First-principles data

When MgYPtGe₂ (I-4m2) is calculated with r²SCAN, the lowest ω_opt(Γ) (< 0 if imaginary) is 76.67 1/cm.

When Hf₂AlN (Immm) is calculated with GGA-PBEsol, the lowest ω_opt(Γ) (< 0 if imaginary) is 118.7 1/cm.

When MoZnAl₂ (I-4m2) is calculated with optPBE-vdW, the lowest ω_opt(Γ) (< 0 if imaginary) is 138.9 1/cm.

We ran HSE on Zr₂Zn₃Ga (Pmm2) and found that its lowest ω_opt(Γ) (< 0 if imaginary) is 99.78 1/cm.

When MgZn3Se2Te2 (Cm) is calculated with HSE, the lowest ω_opt(Γ) (< 0 if imaginary) is 48.88 1/cm.

We ran GGA-PBEsol on gadolinium oxide bromide (GdOBr) (P4/nmm) and found that its lowest ω_opt(Γ) (< 0 if imaginary) is -185.5 1/cm.

When La₃Y₃In₃Mg₂Al (Imm2) is calculated with GGA-PBEsol, the lowest ω_opt(Γ) (< 0 if imaginary) is 35.32 1/cm.

We ran PET-OMat-S (machine-learned potential) on Y₂Fe₄Si₃Ge (Amm2) (+2.4% biaxial strain in the (001) plane) and found that its lowest ω_opt(Γ) (< 0 if imaginary) is 109.4 1/cm.

We ran GAM on Hf₄PdZn (Cmmm) and found that its lowest ω_opt(Γ) (< 0 if imaginary) is 98.34 1/cm.

We ran r²SCAN on Ca4PbTe5 (I4/mmm) (+5.4% shear strain between [100] and [001]) and found that its lowest ω_opt(Γ) (< 0 if imaginary) is 28.74 1/cm.

When LaPdNi4 (Cmmm) is calculated with r²SCAN, the lowest ω_opt(Γ) (< 0 if imaginary) is 80.77 1/cm.

When NbMoNiAl (F-43m) is calculated with SOGGA11, the lowest ω_opt(Γ) (< 0 if imaginary) is 159.0 1/cm.

When silicon(IV) sulfide (SiS₂) (P3₂21) (at 1.5 GPa) is calculated with PET-OMAD-S (machine-learned potential), the lowest ω_opt(Γ) (< 0 if imaginary) is 85.54 1/cm.

We ran rVV10 on BiIn₂SbTe₆ (Cm) (+4.5% shear strain between [100] and [010]) and found that its lowest ω_opt(Γ) (< 0 if imaginary) is 29.25 1/cm.

When Y2AlN3 (Immm) (+0.8% biaxial strain in the (010) plane) is calculated with GGA-PBEsol, the lowest ω_opt(Γ) (< 0 if imaginary) is -273.7 1/cm.

We ran r²SCAN on ZnCdSn₂P₃As (P1) (-1% biaxial strain in the (001) plane) and found that its lowest ω_opt(Γ) (< 0 if imaginary) is 64.89 1/cm.

We ran r²SCAN+D3(BJ) on niobium disulphide (NbS₂) (R-3m) and found that its lowest ω_opt(Γ) (< 0 if imaginary) is 219.4 1/cm.

We ran GGA-PBEsol on K₂BaSrI₆ (R3) (-1.5% biaxial strain in the (0001) plane) and found that its lowest ω_opt(Γ) (< 0 if imaginary) is 22.32 1/cm, its average high-frequency dielectric constant is 3.192, its static refractive index n(0) averaged over directions is 1.787 and its birefringence (ne − no) is 0.005.

When LaNb₂Ru₃ (P4/mmm) (+1.6% biaxial strain in the (100) plane) is calculated with GGA-PBEsol, the lowest ω_opt(Γ) (< 0 if imaginary) is 55.21 1/cm.

When cobalt monoboride (CoB) (Pnma) (+1.5% shear strain between [001] and [010]) is calculated with HISS, the lowest ω_opt(Γ) (< 0 if imaginary) is 194.6 1/cm.

When Al₄InP₃Se₃ (Pmm2) (on the lattice of Al4GaP3Se3) is calculated with GGA-PBEsol, the lowest ω_opt(Γ) (< 0 if imaginary) is 42.50 1/cm.

When VCoGe (P6₃/mmc) (-0.8% biaxial strain in the (0001) plane) is calculated with r²SCAN, the lowest ω_opt(Γ) (< 0 if imaginary) is 20.29 1/cm.

We ran PET-MAD-S 1.6 (machine-learned potential) on Sr7CaP4 (R3m) and found that its lowest ω_opt(Γ) (< 0 if imaginary) is 80.39 1/cm.

When ScP2 (P6/mmm) is calculated with PET-OMAD-S (machine-learned potential), the lowest ω_opt(Γ) (< 0 if imaginary) is 105.0 1/cm.